DFT results

At the HSE06 level, orthorhombic K2SiP2 (Ibam) shows a theoretical band gap of 2.0 eV.
According to HSE06, rhombohedral K3RhO6H6 (R-3c) has a theoretical band gap of 4.2 eV.